First-principles data

FePt2Ag (#123); SevenNet-0 (machine-learned potential); K0 146 GPa
ordered Sn0.5Si6.5C (#111); r²SCAN; K0 106 GPa
half-Heusler LiInSi; optB88-vdW; K0 48 GPa
RhCu (#141); MACE-MPA-0 (machine-learned potential); K0 174 GPa